Computed values

Crystal  Symmetry  Functional  Result
Ba2AgZn3Al4  #115  DFT (r2SCAN)  mean Bader charge (Ba) 1.19 e; mean Bader charge (Ag) -1.22 e; mean Bader charge (Zn) -0.94 e; mean Bader charge (Al) 0.41 e
Na6PbI8  Fm-3m  r2SCAN+rVV10  mean Bader charge (Na) 0.87 e; mean Bader charge (Pb) 0.99 e; mean Bader charge (I) -0.77 e
MnGe2  #140  DFT (r2SCAN)  mean Bader charge (Mn) 0.34 e; mean Bader charge (Ge) -0.17 e
C13H10BrN3  #4  r2SCAN+rVV10  mean Bader charge (C) 0.18 e; mean Bader charge (H) 0.07 e; mean Bader charge (N) -0.97 e; mean Bader charge (Br) -0.07 e
Zr2Co3Si4  Cmce  DFT (r2SCAN)  mean Bader charge (Zr) 1.56 e; mean Bader charge (Co) -0.74 e; mean Bader charge (Si) -0.23 e
Sr6PN2Cl3  #12  r2SCAN+rVV10  mean Bader charge (Sr) 1.44 e; mean Bader charge (P) -2.00 e; mean Bader charge (N) -2.01 e; mean Bader charge (Cl) -0.88 e
PbBiO(AsO4)  #12  DFT (r2SCAN)  mean Bader charge (Pb) 1.48 e; mean Bader charge (Bi) 2.00 e; mean Bader charge (As) 2.80 e; mean Bader charge (O) -1.26 e
Sc3MgIn  #63  DFT (r2SCAN)  mean Bader charge (Sc) 0.96 e; mean Bader charge (Mg) 0.35 e; mean Bader charge (In) -2.77 e
Mn2Ni4Zn3  #164  DFT (r2SCAN)  mean Bader charge (Mn) 0.61 e; mean Bader charge (Ni) -0.39 e; mean Bader charge (Zn) 0.11 e
CaLa2Ni2Pt7  #166  DFT (r2SCAN)  mean Bader charge (Ca) 1.46 e; mean Bader charge (La) 1.58 e; mean Bader charge (Ni) 0.20 e; mean Bader charge (Pt) -0.72 e
Li2In2Se3S  C2  r2SCAN+rVV10  mean Bader charge (Li) 0.88 e; mean Bader charge (In) 1.21 e; mean Bader charge (Se) -1.01 e; mean Bader charge (S) -1.14 e
Mg2PtAl6  #164  DFT (r2SCAN)  mean Bader charge (Mg) 1.58 e; mean Bader charge (Pt) -4.39 e; mean Bader charge (Al) 0.21 e
PuS3  #11  r2SCAN+rVV10  mean Bader charge (Pu) 1.93 e; mean Bader charge (S) -0.64 e
Sr2TiRuO6  #87  DFT (r2SCAN)  mean Bader charge (Sr) 1.63 e; mean Bader charge (Ti) 2.28 e; mean Bader charge (Ru) 1.89 e; mean Bader charge (O) -1.24 e
K2BaBr6  #2  r2SCAN+rVV10  mean Bader charge (K) 0.85 e; mean Bader charge (Ba) 1.57 e; mean Bader charge (Br) -0.55 e
C30H36Cl4Mn2N6  #2  r2SCAN+rVV10  mean Bader charge (N) -1.29 e; mean Bader charge (H) 0.05 e; mean Bader charge (Mn) 1.41 e; mean Bader charge (C) 0.20 e; mean Bader charge (Cl) -0.76 e
La3ScAl2O9  P-3m1  DFT (r2SCAN)  mean Bader charge (La) 2.16 e; mean Bader charge (Sc) 2.04 e; mean Bader charge (Al) 2.59 e; mean Bader charge (O) -1.52 e
C16H24N2NiO10S2  P-1  r2SCAN+rVV10  mean Bader charge (N) -0.70 e; mean Bader charge (H) 0.27 e; mean Bader charge (Ni) 1.36 e; mean Bader charge (C) 0.29 e; mean Bader charge (O) -1.14 e; mean Bader charge (S) 0.22 e
FePd4PtP  #123  DFT (r2SCAN)  mean Bader charge (Fe) 0.92 e; mean Bader charge (Pd) -0.10 e; mean Bader charge (Pt) -0.61 e; mean Bader charge (P) 0.07 e
RbNbTeO6  #74  DFT (r2SCAN)  mean Bader charge (Rb) 0.92 e; mean Bader charge (Nb) 2.94 e; mean Bader charge (Te) 3.53 e; mean Bader charge (O) -1.23 e
Pd4Au3In  I4/mmm  DFT (r2SCAN)  mean Bader charge (Pd) -0.08 e; mean Bader charge (Au) -0.19 e; mean Bader charge (In) 0.90 e
Zr5Ga2Sn2  #64  DFT (r2SCAN)  mean Bader charge (Zr) 1.25 e; mean Bader charge (Ga) -1.60 e; mean Bader charge (Sn) -1.51 e
Ba2Co4Si5  #63  DFT (r2SCAN)  mean Bader charge (Ba) 1.14 e; mean Bader charge (Co) -0.56 e; mean Bader charge (Si) -0.01 e
Co4CuAl12  #12  DFT (r2SCAN)  mean Bader charge (Co) -4.25 e; mean Bader charge (Cu) -1.27 e; mean Bader charge (Al) 1.52 e